Simulation summary

Task: estimate the r²SCAN+rVV10 result for a free-standing (201) slab of antipolar orthorhombic (Pbca) Hf0.5Zr0.5O2 with 8 cation layers (Miller indices referred to a 10.0 × 5.2 × 5.1 Å cell, alternating Hf and Zr planes, clean surface) (remark: not checked against measurements; the k-mesh can miss a band edge).
Answer: depth of the bulk conduction band minimum below the mean vacuum level of the two faces 2.01 eV

Task: estimate the ωB97X-D3(BJ) result for gaseous IrF6 (name: iridium hexafluoride).
Answer: ZPE 0.411 eV, lowest harmonic vibrational wavenumber 208 cm-1 and highest harmonic vibrational frequency 747 cm-1

Q: What does RPBE ΔSCF on r²SCAN+rVV10 geometries give for a C atom (bonded to 3 H and C) of gaseous ethoxytrimethylsilane (SiMe3(OEt)) (in the isolated-molecule limit)?
A: The binding energy Eb of the carbon 1s level with respect to the vacuum level on a scale anchored to one measured peak is 290.47 eV and the XPS chemical shift of C 1s vs. C bonded to 4 H in CH4(g) is -0.37 eV.

Q: What does PBEsol on HSE06 geometries give for a phosphorus-on-silicon substitution adjacent to a phosphorus-on-silicon substitution in β-silicon nitride (charge +1, spin 1/2, about C1 symmetry, nucleus: Si with 4 N at 1.73 to 1.76 Å, 2.94 Å from the atom with the most spin) (remark: this charge is never the stable one; the isotropic part lacks core polarization)?
A: The Si-29 contact hyperfine constant is -25.3 MHz and the b(²⁹Si) (A∥ = a + 2b) is -0.84 MHz.

Q: What does HISS give for the silicon vacancy in zinc-blende Si0.5Ge0.5 (space group F-43m, cubic) (ordered compound, not a random alloy, M_tot(q = +1) = 1 μB, M_tot(q = 0) = 0 μB) (remark: the spin is unsure; this method missed its lab check)?
A: The trap level Et − Ev (+1/0) is 0.43 eV and the trap depth Ec − Et (+1/0) is 0.92 eV.

Q: What does transition-state theory on rev-vdW-DF2//r²SCAN+rVV10 give for the reaction O-H* + MoO2Cl2 → O-MoO2Cl* + HCl on native cobalt oxide, modelled as wurtzite CoO(0001) with 5.7 bridging OH/nm² (A = 1.40 nm², P = 10 Pa) (remark: this method missed its lab check on sticking probabilities; a lower path may exist; a structure isn't fully relaxed; includes a rearrangement of the surface; other bonds change too; this method nearly closes the oxide's gap)?
A: The Arrhenius activation energy referenced to the adsorbed state at 250 °C is 1.32 eV and the log10 of the rate constant from the adsorbed state in s⁻¹ at 250 °C is -0.6.

Task: estimate the ωB97M-V//ωB97X-D3(BJ) result for gaseous FeI2 (name: iron diiodide) (remark: not checked against measurements; probably a little low, as the bonds to iodine come out too short).
Answer: VEA 2.48 eV and vertical electron detachment energy of the anion 2.52 eV

Q: What does r2SCAN meta-GGA give for an O atom (bonded to 3 In; 1.68 Å from the defect) at an O vacancy holding two H (charge +2; as one H on metal and a hydroxyl; the missing O was bonded to 1 In and 2 Ga; nearest metals In at 1.8 Å, Ga at 1.8 Å, Ga at 2.7 Å, Ga at 2.9 Å and Ga at 3.5 Å) in indium gallium oxide (amorphous, 3 In per 1 Ga) (remark: such values missed their lab check; a learned potential made the glass)?
A: The C_Q (e²qQ/h) of ¹⁷O is 4.75 MHz and the asymmetry parameter η of the electric field gradient tensor is 0.37.

Q: What does DFT (PBEsol) give for a single Cu adatom on one layer of pseudomorphic Ag on Ru(0001) (remark: not checked against measurements; the added element's arrangement is assumed)?
A: The surface migration energy by the hopping mechanism, easiest direction is 0.071 eV.

Q: What does transition-state theory with Eckart tunneling on ωB97M-V//ωB97X-D3(BJ) give for the gas-phase reaction Si(CH3)3(N(CH3)2) + SiH(OSiH3)3 → Si(CH3)3(Si(OSiH3)3) + HN(CH3)2 (second reactant: a molecular model of a hydride; surface modeled: silica) (remark: not checked against measurements)?
A: The decadic logarithm of the reaction rate constant in cm³ per molecule per second at 100 °C in the high-pressure limit is -42.6, the decadic logarithm of the reaction rate constant in cm³ per molecule per second at 200 °C in the high-pressure limit is -37.0, the decadic logarithm of the reaction rate constant in cm³ per molecule per second at 300 °C in the high-pressure limit is -33.4 and the decadic logarithm of the reaction rate constant in cm³ per molecule per second at 400 °C in the high-pressure limit is -30.8.

Task: estimate the transition-state theory on HSE06-D3(BJ)//r²SCAN+rVV10 result for the reaction O-[C4H12NSi]* + MoO2Cl2 → O-MoOCl2(O[C4H12NSi])* at a full inhibitor layer of (dimethylamino)trimethylsilane (bound by SiMe3(NMe2) → SiC4H12N* + CH3*; 0.9 per nm²) on bare a-Al2O3 (A = 1.11 nm², P = 10 Pa) (remark: not checked against measurements; an unconfirmed saddle; one patch of a glass that a learned potential made; with estimated vibrations).
Answer: log10 of the rate constant from the adsorbed state in s⁻¹ at 400 °C -7.3

Task: estimate the TASK result for an N vacancy near the Si3N4/Al0.25Ga0.75N interface, polar faces of Al0.25Ga0.75N (depth 5.8 Å in Al0.25Ga0.75N, interface 2 = N-polar (000-1) Al0.25Ga0.75N meeting Si3N4, 2 Al + 2 Ga nearest neighbours) (remark: one site in one model; the same calculation in HSE06 missed its lab check).
Answer: trap energy ET − EV for the +3/+2 transition, with respect to the Al0.25Ga0.75N valence band 0.38 eV, trap energy ET − EV for the +2/+1 transition, with respect to the Al0.25Ga0.75N valence band 0.35 eV and trap energy ET − EV for the +1/0 transition, with respect to the Al0.25Ga0.75N valence band 3.30 eV